layered perovskite distrontium ruthenate (I4/mmm) by vdW-DF-cx → formation energy -2.26 eV/atom